Simulation summary

crystal  space group  method  result  observed
Y3Rh2IrZn3  P-62m  DFT (r2SCAN)  absorption of a small sphere in water (400 to 700 nm) 15 μm²/μm³; absorption of a small sphere in water (700 to 1350 nm) 4.4 μm²/μm³  -
BiGaCl4  C2/c  r²SCAN+rVV10  nearest neighbours (Bi–Cl) 2.64 Å; nearest neighbours (Ga–Cl) 2.88 Å  -
CaNiPdGa2  I-4m2  DFT (r2SCAN)  electrons per atom (filled shells, Ga 4p) 2.5; band centre from the Fermi level (filled shells, Ga 4p) -2.80 eV  -
RaReO4  I4_1/a  hybrid DFT (HSE06)  theoretical band gap 2.10 eV  -
FrYbCl3  Pm-3m  r²SCAN + SOC  valence spin splitting 0.00 meV; valence spin splitting coefficient α 0.00 eV Å; conduction spin splitting 0.00 meV; conduction spin splitting coefficient α 0.00 eV Å  -
BiPaV2O8  I-4m2  DFT (r2SCAN)  mean Bader basin volume (Bi) 15.8 Å³; mean Bader basin volume (Pa) 15.4 Å³; mean Bader basin volume (V) 8.6 Å³; mean Bader basin volume (O) 14.9 Å³  -
LaMgRh  Pnma  DFT (r2SCAN)  reflectance (450 nm) 54 %; reflectance (550 nm) 54 %; reflectance (633 nm) 52 %; reflectance (650 nm) 52 %  -
Bi2ZnB2O7 (bismuth zinc oxyborate)  Pba2  DFT (r2SCAN)  shear modulus 49.1 GPa; Young's modulus 127 GPa; Poisson ratio 0.29; density 7.01 g/cm³; hydrostatic bulk modulus 102 GPa; universal anisotropy index 0.29  density 7.036 g/cm³ (orthorhombic, single crystal)